PBEsol on HSE06 geometries gives a Si dangling bond (backed by one Ge, one O and one Si) with added F (charge 0; 0.2 Å into the Si0.75Ge0.25 from the Si0.75Ge0.25/SiO2 interface at the channel's upper face; nearest its centre are F at 0.8 Å, Si at 0.8 Å and O at 2.1 Å) in a stack of HfO2/SiO2 on Si0.75Ge0.25(001) pseudomorphically strained to Si (remark: atoms' shifts narrowly missed their lab check; one small model of the interface; the alloy is an ordered stand-in) an initial-state O 1s binding-energy shift caused by the defect (one atom 3.9 Å from the defect's centre) of -0.05 eV, an initial-state Si 2p binding-energy shift caused by the defect (one atom 3.9 Å from the defect's centre) of -0.03 eV, an initial-state Ge 2p binding-energy shift caused by the defect (mean over 2 atoms 4.3 Å from the defect's centre) of 0.03 eV and an initial-state Si 2p binding-energy shift caused by the defect (one atom 4.4 Å from the defect's centre) of -0.03 eV.

DFT (r2SCAN) gives magnesium-substituted zincblende GaN with a cation-site dopant fraction of 18.8% balanced by vacancies at 6.25% of the nitrogen positions (σ = 0, single SQS configuration, Ga39Mg9N45) (remark: not checked against measurements) an energy relative to the wurtzite phase of 40.4 meV per formula unit.

HSE06 on r2SCAN geometries gives an In atom (bonded to 5 O; 2.91 Å from the defect) at interstitial H (charge +1; as a hydroxyl; nearest metals In at 2.7 Å, In at 2.8 Å, Zn at 2.8 Å, In at 2.9 Å and In at 3.1 Å) in a-In-Zn-O (cation ratio In:Zn = 2:1) (remark: such values missed their lab check, which had only other elements; a learned potential made the glass) a quadrupole coupling C_Q of ¹¹⁵In of 207 MHz.

hybrid DFT (HSE06) predicts that a Si dangling bond (backed by two Si and one O) with Sb in place of the Si near the interface of HfO2/SiO2 on Si(001) (in the silicon layer, 0.5 Å away from interface 4 with SiO2, bottom (001) face) (remark: one site in one model; not checked against measurements) has a passivation reaction energy (negative if exothermic) exchanging atoms with rhombohedral Sb and Si (Fermi level at mid-gap of Si) of 0.01 eV.

RPBE on r2SCAN geometries predicts that Ag migration by the vacancy mechanism in NbC in Fm-3m (on Nb's site, paired with a vacancy of Nb) (remark: the same calculation in r2SCAN missed its lab check; the ideal crystal is unstable in this method; an upper bound) has an activation energy of diffusion at a fixed vacancy concentration of 2.99 eV.

DFT (LDA) gives co-substituted antipolar Pbca-Hf0.5Zr0.5O2 with Y at a cation fraction of 3.12% and H at an anion fraction of 1.56% (σ = 0, single SQS configuration, Zr16Hf15YO63H) (remark: not checked against measurements) a shortest edge of the pseudocubic cell of 4.976 Å, a middle edge of the pseudocubic cell of 5.027 Å and a longest edge of the pseudocubic cell of 5.197 Å.

r2SCAN+rVV10 predicts that the ligand transfer Cl* + HI → I* + HCl, which hands I to a top Hf atom (originally bonded to 4 O and 3 Cl) on m-HfO2(-111) chlorinated to 9.2 Cl per nm² (A = 1.31 nm² per surface cell) (remark: includes the strain of a crowded layer; the saddle may be that of another motion) has a zero-point correction to the activation barrier (from the adsorbed state) of 0.03 eV and a zero-point correction to the transition-state energy (relative to the separated reactants) of 0.06 eV.

RPBE on r2SCAN+rVV10 geometries gives a shorted capacitor of wurtzite Al0.67Sc0.33N (0001) between Mo(110) electrodes (8 cation planes thick, ordered alloy with zigzag chains of the rarer cation, bcc Mo strained to fit the film, abrupt single-domain model, with Al in place of the metal of the electrode's first plane at its top interface) (remark: not checked against measurements; an electrode reconstructed; such voltages were far off in lab checks, mostly with the wrong sign) a built-in voltage (top electron barrier minus bottom, at zero displacement field) of -0.19 V.

harmonic transition-state theory on RPBE//rev-vdW-DF2 gives Cu(C2H5)* → Cu(C2H4)* + H*, Al/Cu-terminated θ-CuAl2(101) a log10 of the forward rate constant in s⁻¹ (200 °C) of 2.6, a log10 of the forward rate constant in s⁻¹ (300 °C) of 4.5, a log10 of the forward rate constant in s⁻¹ (400 °C) of 5.8 and a log10 of the backward rate constant in s⁻¹ (300 °C, per site at unit coverages) of 6.3.

DFT (r2SCAN) gives an O atom (bonded to 4 In; 3.02 Å from the defect) at interstitial H (charge -1; as a hydroxyl; nearest metals In at 2.3 Å, In at 2.7 Å, In at 2.7 Å, In at 2.8 Å and In at 3.1 Å) in In2O3 with an amorphous structure (remark: not checked against measurements; a learned potential made the glass; it may ionize in a larger cell; metals trap two of the electrons, and in HSE06 such forms are almost never as stable as charge +1; includes a lasting rearrangement of the glass; without the cell's charged background, about 0.2 eV higher per unit of positive charge; with the core hole its sign may differ) an initial-state O 1s binding-energy shift (relative to its element's mean in the defect-free film) of 0.61 eV and an initial-state O 1s binding-energy shift (relative to the same atom without the defect) of 0.05 eV.

DFT (r2SCAN) gives the substitutional Cu-S pair (both on Ru sites) in Ru (ruthenium) in P63/mmc (cell with 96 lattice sites, actual separation 2.99 Å, nominal site separation 2.65 Å, 2 mutual host neighbours) (remark: this method missed its lab check on indium's pairs in Cu and Ag) a binding energy (positive if they attract) of 0.393 eV.

PBEsol on r2SCAN geometries predicts that a single interstitial Ge atom in a-Ta2O5 (averaged over the lowest-energy site in each cell) (remark: not checked against measurements; a learned potential made the glass) has a transition level above valence band (+2/0) of 2.89 eV.

harmonic transition-state theory on optB88-vdW//rev-vdW-DF2 predicts that adsorbed MoCl4 reacting with adsorbed H to give adsorbed MoCl3 plus adsorbed HCl on the Si-terminated (110) surface of Mo3Si precovered with 14.8 H per nm² (lateral cell area: 1.35 nm²) (remark: the same calculation in rev-vdW-DF2 missed its lab check on clean surfaces' barriers; an adsorbed state may be short-lived; the layer rearranges into a higher form than its reference, and a lower one may exist; the barrier may be too low, as DFT didn't follow the whole path; only an estimate, as no saddle converged; may be too fast, as any rise to the separated fragments isn't counted) has a log10 of the forward rate constant in s⁻¹ (200 °C, per site at unit coverages) of -15.0, a log10 of the forward rate constant in s⁻¹ (300 °C, per site at unit coverages) of -10.0 and a log10 of the forward rate constant in s⁻¹ (400 °C, per site at unit coverages) of -6.5.

r2SCAN+rVV10 predicts that tetragonal P42/nmc Hf0.5Zr0.5O2 with Er substituting 6.25% of the cation sites and charge-compensating vacancies on 1.56% of the O sites (Hf15Zr15Er2O63 SQS supercell, one configuration, matched to the polar phase's (111) plane at 0% biaxial strain, own lowest-energy orientation) (remark: this method missed its lab check) has an energy relative to the polar Pca21 film of 21.9 meV per formula unit.

HSE06 on r2SCAN geometries predicts that a Zn atom (bonded to 4 O; to 5 O without the defect; 3.29 Å from the defect) at interstitial H (charge +1; as a hydroxyl; nearest metals Ga at 2.3 Å, Zn at 2.3 Å, Zn at 2.7 Å, Ga at 2.8 Å and In at 3.0 Å) in low-density amorphous structure of InGaZnO4 at 5.53 grams per cubic centimetre (remark: such values missed their lab check; a learned potential made the glass) has a quadrupole coupling C_Q of ⁶⁷Zn of 24.2 MHz.

transition-state theory on PBEsol gives a lone silver adatom on a hexagonal BN monolayer (remark: the same calculation in r2SCAN+rVV10 missed its lab check on barriers; the prefactor is assumed, and may be tenfold off; only a scale, as the barrier is under 3 kT) a rate per path of hopping in the easiest direction (25 °C) of 4e+12 s⁻¹, a rate per path of hopping in the easiest direction (100 °C) of 5.5e+12 s⁻¹, a rate per path of hopping in the easiest direction (250 °C) of 8.5e+12 s⁻¹ and a rate per path of hopping in the easiest direction (400 °C) of 1.2e+13 s⁻¹.

DFT (r2SCAN) gives a Mo-on-Zn substitution in ZnO (zinc oxide) (net spin moment: 0 μB for charge +4, 1 μB for charge +3) (remark: an unsure charge correction; one charge would lose its carrier to a band; from an extrapolated curve; such barriers missed their lab check, and real ones can be far lower) a classical capture barrier from the configuration-coordinate curves (electron capture at charge +4) of 0.12 eV.

hybrid DFT (HSE06) gives a near-interface V_Ga for SiO2 on polar-face GaN (1.2 Å into the GaN from interface 2 (N-face (000-1) GaN against SiO2), site bonded to 4 N) (remark: one site in one model; includes a wider rearrangement of the stack; not converged with the cell's size; this method missed its lab check) a transition level above valence band of amorphous SiO2 (+2/+1) of 2.52 eV, a transition level below conduction band of amorphous SiO2 (+2/+1) of 4.95 eV, a transition level above valence band of GaN (+1/0) of 1.59 eV, a transition level below conduction band of GaN (+1/0) of 1.62 eV, a transition level above valence band of amorphous SiO2 (+1/0) of 2.65 eV and a transition level below conduction band of amorphous SiO2 (+1/0) of 4.83 eV.

optB88-vdW//rev-vdW-DF2 predicts that CH3O/Rh(211) (methylcyclopentadienyl precoverage 1.7 nm⁻²) (lateral cell area: 1.78 nm²) (remark: the same calculation in rev-vdW-DF2 missed its lab check on clean surfaces; the layer has a lower arrangement that the search missed) has a formation energy (against CH4(g), H2O(g) and H2(g)) of 0.38 eV.

harmonic transition-state theory on rev-vdW-DF2 gives the surface reaction CH3C(CH2)CH3_ads → CH3C(CH)CH3_ads + H_ads on RuAl(110), Al/Ru termination (remark: this method missed its lab check on barriers) a log10 of the forward rate constant in s⁻¹ (200 °C) of 10.9, a log10 of the forward rate constant in s⁻¹ (300 °C) of 11.3, a log10 of the forward rate constant in s⁻¹ (400 °C) of 11.6, a log10 of the backward rate constant in s⁻¹ (300 °C, per site at unit coverages) of 9.2 and a log10 of the reaction probability per collision from the gas (300 °C) of 0.0.

r2SCAN+rVV10 gives the etch step (*O)SiF3 + H2O(g) → *OH + SiF3(OH)(g) (H2O breaking the last Si-O back bond; once the site has reacted with 3 HF) on bare siloxane-reconstructed α-quartz SiO2(0001) (1.44 nm² slab model) a Si-O distance at the transition state (a bond that the reaction forms) of 1.73 Å, a O-H distance at the transition state (a bond that the reaction forms) of 1.25 Å, a O-H distance at the transition state (a bond that the reaction breaks) of 1.18 Å, a Si-O distance at the transition state (a bond that the reaction breaks) of 1.91 Å and a lower bound on the transition state's imaginary frequency of 1060 cm-1.

r2SCAN + T-matrix and Boltzmann transport predicts that a Cu-on-Si substitution in 3C-silicon carbide in F-43m (q = -1, S = 2/2, without phonon–carrier scattering, n_def = 1×10²⁰ cm⁻³) (remark: this method missed its lab check on dopants that give free carriers; leaves out scattering by the defect's spin or reorientation; rough, as its electronic state depends on the k-points; sensitive to a small gap between the defect's levels) has a mean phonon-defect scattering rate from the mass change alone (2 THz) of 0.12 ns⁻¹, a mean phonon-defect scattering rate from the mass change alone (3 THz) of 0.72 ns⁻¹, a mean phonon-defect scattering rate from the mass change alone (4 THz) of 3.1 ns⁻¹, a mean phonon-defect scattering rate from the mass change alone (6 THz) of 47 ns⁻¹, a mean phonon-defect scattering rate from the mass change alone (8 THz) of 120 ns⁻¹ and a mean phonon-defect scattering rate from the mass change alone (12 THz) of 46 ns⁻¹.

DFT (r2SCAN) gives an O atom (bonded to 1 In and 2 Ga; 2.60 Å from the defect) at interstitial H (charge -1; as H on metal; nearest metals In at 1.9 Å, Ga at 1.9 Å, Zn at 2.6 Å, Ga at 2.8 Å and Zn at 3.1 Å) in amorphous indium gallium zinc oxide with an atomic ratio of In:Ga:Zn = 1:4:1 (remark: such values missed their lab check; a learned potential made the glass; usually not the lowest form at this charge; includes a lasting rearrangement of the glass) a quadrupole coupling C_Q of ¹⁷O of 4.80 MHz and a field-gradient asymmetry η of 0.20.

r2SCAN+rVV10 predicts that initially bare rutile TiO2(110), after replacing 5.2 O per nm² by S (A = 1.15 nm² per surface cell) (remark: sensitive to the slab's thickness) has a number of broken back bonds in the cell of 0.

LAK on r2SCAN geometries gives ZnTe (F-43m) with Br on 6.25% of the Te sites (1.1×10²¹ cm⁻³) (periodic array of neutral dopants, at the undoped r2SCAN+rVV10 lattice, no spin-orbit coupling) (remark: not checked against measurements) a Fermi level above the conduction band edge (undoped host with as many electrons in rigid bands) of 0.572 eV and a density of states at the Fermi level (undoped host with as many electrons in rigid bands) of 8.3e+21 per eV per cm³.

hybrid DFT (HSE06) gives a pair made of a substitutional O atom and a vacancy in diamond (carbon) (charge +1, spin 1/2, about Cs symmetry, nucleus: C with 4 C at 1.53 to 1.55 Å, 2.42 Å from the atom with the most spin, mean of 2 alike, the higher in isotropic coupling's size of 2 such) (remark: may be spin-contaminated) an isotropic ¹³C hyperfine coupling a of 30.6 MHz, an axial ¹³C hyperfine coupling b (A∥ = a + 2b) of 4.76 MHz, a net spin on the atom (in its Voronoi cell) of 0.037 electrons, a net s spin on the atom (in its PAW sphere) of 0.005 electrons and a net p spin on the atom (in its PAW sphere) of 0.024 electrons.

DFT (r2SCAN) predicts that a Ga-on-Mg substitution in ordered Mg0.25Zn0.75Se in P-43m (ordered alloy) (remark: this charge state isn't settled) has a distance from the Ga atom to its nearest neighbour, Se (charge 0) of 2.61 Å and a displacement of the Ga atom from the lattice site (charge 0) of 0.01 Å.

G0W0@ωB97X-D3(BJ)//ωB97X-D3(BJ) gives gaseous Ta(NtBu)Br3 (name: tribromo(tert-butylimido)tantalum) (remark: not checked against measurements) a binding energy of occupied level 1 (counted from the highest, with levels of like energy grouped) of 9.7 eV, a binding energy of occupied level 2 (counted from the highest, with levels of like energy grouped) of 10.7 eV, a binding energy of occupied level 3 (counted from the highest, with levels of like energy grouped) of 11.3 eV, a binding energy of occupied level 4 (counted from the highest, with levels of like energy grouped) of 11.4 eV, a binding energy of occupied level 5 (counted from the highest, with levels of like energy grouped) of 11.8 eV and a binding energy of occupied level 6 (counted from the highest, with levels of like energy grouped) of 12.5 eV.

r2SCAN+rVV10 gives the reaction Al* + 3 F* + 2 HI(g) → Al vacancy + AlFI2(g) + 2 HF(g) at a top Al atom (originally bonded to 5 F) on α-AlF3(11-20) (A = 1.39 nm² per surface cell) (remark: this method missed its lab check on which materials etch) an overall reaction energy per atom removed of 4.92 eV.

rev-vdW-DF2 predicts that AlH(CH3)I* on Al/Cu-terminated η2-CuAl(001), Miller indices in the b < c < a setting (remark: this method missed its lab check on binding energies) has a harmonic free energy of adsorption at 10 Pa (200 °C) of -0.81 eV, a harmonic free energy of adsorption at 10 Pa (300 °C) of -0.53 eV and a harmonic free energy of adsorption at 10 Pa (400 °C) of -0.26 eV.

r2SCAN+rVV10 gives a surface O atom (bonded to 2 Zr, and to Hf of the adsorbate; 0.1 Å above the adsorbate-free surface's top heavy atom) beside intact adsorbed HfI4 on clean m-ZrO2(-111) (adsorbate coverage of 0.75 per nm²) a shortest bond length O-Zr of 2.20 Å, a longest bond length O-Zr of 2.22 Å and a bond length O-Hf (to the adsorbate) of 1.97 Å.

rev-vdW-DF2 gives the ScSi(010) slab with one Ag atom substituted at the Si site 0.4 Å below its Sc-terminated surface (axes c < a < b) (remark: this method missed its lab check on pure metals) a substitution energy (Ag taken from solid Ag, Si returned to solid Si) of 1.40 eV and a segregation energy (from the like site 5.4 Å deep, negative if this site is favored) of -0.39 eV.